DFT results

crystal & system & functional & remark & result \\
\hline
bare AlN(10-10) surface & ordered monolayer of the phosphonic acid C12H27O3P (R-PO(OH)2 → RPO3H* + H*, R = dodecyl, H* on a surface anion) & r²SCAN+rVV10 on rev-vdW-DF2 geometries & not checked against measurements; a small difference, which magnifies errors; at one density or more, protons moved, so the layer isn't quite the equation's product; at one density or more, the molecules pull a cation off the surface, and may etch it & grafting energy per additional molecule between grafting densities of 3.24 and 4.32 nm⁻² (negative = favourable) -4.2 eV \\
unpassivated (110) face of rutile-structured TiO2 & ordered monolayer of the carboxylic acid C12H22O2 (R-COOH → RCOO* + H*, R = undec-10-enyl, H* on a surface anion) & rev-vdW-DF2 & not checked against measurements; sensitive to the slab's thickness; a small difference, which magnifies errors; at one density or more, not every molecule is bonded to the surface; at one density or more, protons moved, so the layer isn't quite the equation's product & grafting energy per additional molecule between grafting densities of 3.49 and 5.23 nm⁻² (negative = favourable) -1.6 eV \\
bare hexagonal La2O3(0001) & ordered monolayer of the thiol C12H26S (R-SH → RS* + H*, R = dodecyl, H* on a surface anion) & r²SCAN+rVV10 on rev-vdW-DF2 geometries & not checked against measurements; a small difference, which magnifies errors; at one density or more, includes a rearrangement of the surface & grafting energy per additional molecule between grafting densities of 2.99 and 3.74 nm⁻² (negative = favourable) -3.7 eV; grafting energy per additional molecule between grafting densities of 3.74 and 4.99 nm⁻² (negative = favourable) -0.2 eV \\
clean (-111) surface of monoclinic ZrO2 & ordered monolayer of the thiol C6H5F9S (R-SH → RS* + H*, R = 1H,1H,2H,2H-perfluorohexyl, H* on a surface anion) & BEEF-vdW on rev-vdW-DF2 geometries & not checked against measurements; a small difference, which magnifies errors; at one density or more, protons moved, so the layer isn't quite the equation's product & grafting energy per additional molecule between grafting densities of 2.25 and 3.38 nm⁻² (negative = favourable) -1.0 eV \\